Task: estimate the transition-state theory on r²SCAN+rVV10 (no better than guessing on published processes) result for the initial uptake of tetraisopropoxohafnium with no inhibitor on pristine Cu(111) against AlN(0001) whose top-layer Al atoms carry NH2 (75%) or NH3 (25%) (under 10 Pa of precursor) (remark: this method missed its lab check on sticking probabilities; first steps on ideal surfaces, not a film's selectivity; this approach missed its lab check on selectivity; uptake on AlN may be too low; uptake on Cu(111) may be too high).
Answer: log10 of the uptake rate on Cu(111) over that on AlN (150 °C) 4.6, log10 of the uptake rate on Cu(111) over that on AlN (250 °C) 5.5 and log10 of the uptake rate on Cu(111) over that on AlN (350 °C) 6.1